First-principles data

[RPBE] fcc Cu symmetric tilt Σ5 (310)/[001] GB with Te solute, one solute atom per 0.81 nm² (remark: only its sign in r2SCAN was checked against measurements): change in Griffith work of interfacial separation per solute atom (Rice-Wang, negative if embrittling), solute at the energetically preferred site on either fracture surface = -1.81 eV